Simulation summary

Within DFT-r2SCAN, orthorhombic BeCN₂ (space group Pnma) is found to have a net spin moment of 0.00 μ_B/atom.